Computed values

compound & space group & system & theory & result \\
\hline
NiAs-type AlAs & P6$_3$/mmc & germanium substituting for arsenic, 1 out of 36 & DFT (r2SCAN) & energy of substitution 1.3 eV \\
HfZrNb2Si2 & I4mm & - & r²SCAN+SOC & electronic DOS in a window of about ±0.2 eV centered on the Fermi energy 0.451 states/eV per atom \\